Computed values

Formula & Space group & Method & Result \\
\hline
hexagonal Li$_4$NbSe$_2$Cl$_3$ & P$\bar{6}$m2 & HSE06+D3 & magnetic moment 0.00 Bohr magnetons per atom \\
tetragonal RbLiMnI$_4$ & I$\bar{4}$ & r2SCAN+U & calculated density 3.63 g/cm^3; E$_{hull}$ (compound itself excluded from the hull) 15 meV per atom \\